* ordered Sc₂Te₀.₇₅Se₀.₂₅ (space group Amm2): r2SCAN+SOC (remark: doubtful: it includes the strain energy of another functional's geometry) formation energy from the elements -0.9 eV per atom
* LuHCl (space group R3̄m), sheet, 1 layer: r2SCAN+rVV10+SOC formation energy from the elements -1.6 eV per atom
* Ga₂AlZn₃Au₃Ti₃ (space group P1̄): GGA-PBEsol formation energy from the elements -0.4 eV per atom
* In₄AuIrSr₂ (space group Amm2): r²SCAN formation energy from the elements -0.6 eV per atom
* weberite-type TaY₃O₇ (space group C222₁): WC (remark: doubtful: it includes the strain energy of another functional's geometry) formation energy from the elements -3.5 eV per atom
* CrCuS₂ (space group R3m): GGA-PBEsol formation energy from the elements -0.5 eV per atom
* ordered MgSn₀.₅Ge₀.₅O₃ (space group C2/m): HSE formation energy from the elements -2.1 eV per atom
* ordered Hf₀.₁₂₅Zr₀.₂₅Ti₀.₆₂₅N (space group R3m): HSE formation energy from the elements -1.8 eV per atom
* PdTi₂ZrSi₄ (space group Pm): SevenNet-0 (machine-learned potential) formation energy from the elements -0.7 eV per atom
* ordered TiBr₁.₅Cl₀.₅I (space group Pm): rev-vdW-DF2 formation energy from the elements -1.4 eV per atom
* Fe2Te (space group P-3m1): OFR2 (remark: doubtful: it includes the strain energy of another functional's geometry) formation energy from the elements 0.0 eV per atom
* LaPS (space group Pnma): GGA-PBEsol formation energy from the elements -1.7 eV per atom
* Mg5Pd4In4 (space group I4/m): vdW-DF2 (remark: doubtful: it includes the strain energy of another functional's geometry) formation energy from the elements -0.3 eV per atom
* ordered Hf₁.₅Ti₁.₅Ni₂Zn (space group I4/mmm): GGA-PBEsol formation energy from the elements -0.3 eV per atom
* Ni₄PtFe₄Mn (space group P4mm): SevenNet-l3i5 (machine-learned potential) (remark: doubtful: it relaxed to a cell whose proportions differ from the given one's by over 8%) formation energy from the elements -0.1 eV per atom
* PbAl₂La₂Ge₃ (space group P3m1): GGA-PBEsol formation energy from the elements -0.5 eV per atom
* Sn₂PdMg₂ (space group I4₁/amd): vdW-DF2 (remark: doubtful: it includes the strain energy of another functional's geometry) formation energy from the elements -0.2 eV per atom
* HfGeO₄ (space group I4₁/amd): r2SCAN+D3(BJ)-ATM formation energy from the elements -2.8 eV per atom
* Ti6Si2C (space group P-62m): MACE-MPA-0 (machine-learned potential) formation energy from the elements -0.6 eV per atom
* TaZrSe₂Te₂ (space group P3̄m1): r²SCAN (remark: doubtful: it includes the strain energy of another functional's geometry) formation energy from the elements -1.0 eV per atom
* Hf3ZrTi2N4 (space group Cm): GGA-PBEsol formation energy from the elements -1.7 eV per atom
* InAt₃ (space group C2/m), sheet, 1 layer: rVV10 formation energy from the elements -0.4 eV per atom
* ordered Cd₀.₈Zn₀.₂Se₀.₄S₀.₄Te₀.₂ (space group C2): SevenNet-0 (machine-learned potential) formation energy from the elements -0.6 eV per atom
* Sn₂Si₅C (space group Cm): PET-OMAD-S (machine-learned potential) formation energy from the elements 0.2 eV per atom